Calculated properties

| crystal | symmetry | method | remark | ω_max(Γ) [1/cm] |
|---|---|---|---|---|
| francium potassium hydride Fr2KH3 | I4/mmm, tetragonal | r²SCAN | without LO-TO splitting | 684 |